When W3GeSi5 (space group Fmm2) is calculated with HSE12s, the DOS near EF (about ±0.4 eV) is 0.080 states/eV per atom.

When a Mo substitutional on Au in intermetallic Nb3Au2 (space group I4/mmm) (1 out of 10) is calculated with WC, the DOS near EF (about ±0.4 eV) is 0.760 states/eV per atom.

We ran PBEsol on intermetallic ZrRhAl5 (space group P4/mmm) and found that its DOS near EF (about ±0.4 eV) is 0.328 states/eV per atom, its Voigt–Reuss–Hill shear modulus is 76.06 GPa, its Young's modulus (Voigt–Reuss–Hill average) is 188.7 GPa, its elastic tensor component C11 is 234.4 GPa, its elastic tensor component C12 is 46.67 GPa and its elastic tensor component C13 is 72.48 GPa.

We ran AM05 on intermetallic ScAuGa (space group Pnma) and found that its DOS near EF (about ±0.4 eV) is 0.565 states/eV per atom.

When a neutral missing P atom (5-fold site) in yttrium copper phosphide YCu3P2 (space group P-1) (24-atom host supercell) is calculated with HSE12s, the DOS near EF (about ±0.4 eV) is 0.193 states/eV per atom.

When a Hg substitutional on Ga in barium rhodium gallium arsenide BaRh2GaAs (space group I4mm) (1 out of 5) is calculated with HSEsol, the DOS near EF (about ±0.4 eV) is 0.227 states/eV per atom.

When Mn substituting for Ti (next to 8 Rh and 4 Ti) in Ti3Rh2Au (space group P4/mmm) (1 in 12) is calculated with HSE06, the DOS near EF (about ±0.4 eV) is 0.440 states/eV per atom, the spin polarization P close to the Fermi level is 22.82 %, the net spin magnetisation per cell is 14.15 μ_B and the largest local magnetic moment (spin contribution) is 4.305 μ_B.

We ran r²SCAN-L on a neutral missing Ba atom (18-fold site) in intermetallic Ba3Ga5 (space group P6_3/mmc) (32-atom host supercell) and found that its DOS near EF (about ±0.4 eV) is 0.431 states/eV per atom.

When Y2FeCo3Si4 (space group P-4m2) is calculated with optB86b-vdW, the DOS near EF (about ±0.4 eV) is 0.606 states/eV per atom.

We ran LDA on the ruthenium cobalt aluminum carbide RuCo2AlC (space group P4/mmm) and found that its DOS near EF (about ±0.4 eV) is 0.706 states/eV per atom, its spin polarization P close to the Fermi level is -2.37 % and its largest local magnetic moment (spin contribution) is 0.065 μ_B.

We ran HSE06 on a C substitutional on O in yttrium scandium oxide Y3ScO (space group R-3m) (1 out of 7) and found that its DOS near EF (about ±0.4 eV) is 1.011 states/eV per atom.

When intermetallic LaYBi2 (space group R-3m) is calculated with LDA, the DOS near EF (about ±0.4 eV) is 0.195 states/eV per atom.

We ran r²SCAN on a Cd substitutional on Ag in intermetallic Au3Ag2Bi3 (space group P6_3/mcm) (1 out of 8) and found that its DOS near EF (about ±0.4 eV) is 0.365 states/eV per atom.

We ran HISS on a neutral missing Si atom in lanthanum copper silicide La2CuSi (space group R3m) (32-atom host supercell) and found that its DOS near EF (about ±0.4 eV) is 0.666 states/eV per atom.

When a neutral Ag interstitial in Sr2Ag4In3Al (space group P-4m2) (30-atom cell) is calculated with r²SCAN+SOC, the DOS near EF (about ±0.4 eV) is 0.444 states/eV per atom.

When a neutral Au vacancy in Nb5Au2 (space group I4/mmm) (35-atom cell) is calculated with vdW-DF2, the DOS near EF (about ±0.4 eV) is 0.954 states/eV per atom.

When a neutral Sb vacancy (4-fold site) in Sr2MgPd4Sb3 (space group P-4m2) (30-atom cell) is calculated with r²SCAN+SOC (remark: doubtful: the cell's symmetry or starting geometry may have kept it from a lower structure), the DOS near EF (about ±0.4 eV) is 0.492 states/eV per atom.

When a neutral Rh-on-Sn antisite defect in intermetallic LuRhSn (space group P31m) (27-atom host supercell) is calculated with r²SCAN, the DOS near EF (about ±0.4 eV) is 0.534 states/eV per atom.

We ran r²SCAN on an Au substitutional on Pt in intermetallic Zr4PtGa3 (space group Pmm2) (1 out of 4) and found that its DOS near EF (about ±0.4 eV) is 0.639 states/eV per atom.

We ran r²SCAN on a B substitutional on O (site 1 of 3) in gamma-Ti3O5 (space group C2/c) (1 out of 20) and found that its DOS near EF (about ±0.4 eV) is 0.505 states/eV per atom.

We ran PBEsol on the vanadium iron gallium selenide V3FeGaSe8 (space group R3m) and found that its DOS near EF (about ±0.4 eV) is 0.474 states/eV per atom, its spin polarization P close to the Fermi level is -16.18 % and its largest local magnetic moment (spin contribution) is 1.070 μ_B.

We ran optB88-vdW on a neutral H interstitial defect in vanadium silicide VSi2 (space group I4/mmm) (27-atom host supercell) and found that its DOS near EF (about ±0.4 eV) is 0.406 states/eV per atom.

We ran PBEsol on a neutral Si-on-Ir antisite (site 1 of 3) in La2Ir3CoSi4 (space group P-4m2) (30-atom cell) and found that its DOS near EF (about ±0.4 eV) is 0.479 states/eV per atom.

When the lanthanum yttrium ruthenium silicide LaYRu2Si2 (space group P4mm) is calculated with LDA, the DOS near EF (about ±0.4 eV) is 0.661 states/eV per atom.

We ran HSEsol on CeNiGa6 (space group P4/mmm) (remark: doubtful: a missing or small moment may come from starting with too little spin, or none) and found that its DOS near EF (about ±0.4 eV) is 0.562 states/eV per atom.

We ran HISS on a Pb substitutional on In (site 3 of 3) in intermetallic NiIn6 (space group P4/mmm) (1 out of 24) and found that its DOS near EF (about ±0.4 eV) is 0.389 states/eV per atom.

We ran HISS on a Hf substitutional on Y in Y2AsSb (space group R-3m) (1 out of 14) and found that its DOS near EF (about ±0.4 eV) is 0.120 states/eV per atom.

When an In substitutional on Al (site 1 of 3) in intermetallic TiAl5 (space group C2/m) (1 out of 30) is calculated with HSE06, the DOS near EF (about ±0.4 eV) is 0.478 states/eV per atom.

When a neutral missing Pt atom (11-fold site) in Pt5SiBi (space group P4/mmm) (28-atom host supercell) is calculated with PBEsol, the DOS near EF (about ±0.4 eV) is 0.421 states/eV per atom.

We ran r²SCAN on intermetallic Sr4RhAg (space group C2/c) and found that its DOS near EF (about ±0.4 eV) is 0.577 states/eV per atom.

When a P substitutional on Te (site 3 of 3) in W2Nb2Se5Te3 (space group P1) (1 out of 6) is calculated with r²SCAN+D3(BJ), the DOS near EF (about ±0.4 eV) is 0.474 states/eV per atom.

When La2AsSb (space group P63/mmc) is calculated with rev-vdW-DF2, the DOS near EF (about ±0.4 eV) is 0.277 states/eV per atom.